{"formula": "Ge2SbAsTe5", "sg": "P3m1", "case": "-2.4% uniaxial strain along [1-100], other dimensions held", "xc": "rev-vdW-DF2", "E_strained − E_unstrained [meV per atom]": 4.984, "tension-positive uniaxial stress [GPa]": -2.354}
{"formula": "Fe4Co3Ni", "sg": "I4/mmm", "xc": "PBE", "C13 [GPa]": 173.0, "C33 [GPa]": 217.5, "C44 [GPa]": 129.4, "maximum spin magnetic moment on a single atom [Bohr magnetons]": 2.790, "VRH Poisson's ratio": 0.345, "longitudinal sound velocity v_l (polycrystalline) [km/s]": 5.777}